- tetragonal (P42/nmc) Hf0.5Zr0.5O2 with Er on 6.25% of the cation sites and compensating vacancies on 1.56% of the O sites, clamped to the polar phase's (111) plane at -2% biaxial strain, in its own lowest orientation, one quasi-random Hf15Zr15Er2O63 cell: r2SCAN+rVV10 (remark: this method missed its lab check; the tetragonal cell is distorted, and is tetragonal only on average) relative energy with respect to the ferroelectric Pca2_1 film -1.1 meV per formula unit